Calculated properties

Crystal & Case & Functional & Remark & Bond length O-Hf [Å] & Bond length O-Si (to the adsorbate) [Å] & Hydrogen-bond length from H to its acceptor (accepted from O) [Å] \\
\hline
amorphous HfO₂ surface at a coverage of 6.7 OH per nm² & surface O atom (bonded to Hf, and to Si of the adsorbate; accepting an H bond from O; level with the adsorbate-free surface's top heavy atom) beside reacted SiMe2Cl2 (split into C2H6ClSi (on O) and Cl (on Hf)), surface concentration Γ = 0.84 nm⁻² & r²SCAN+rVV10 & one small patch, and a learned potential made the glass; other products may be lower & 2.10 & 1.63 & 1.46 \\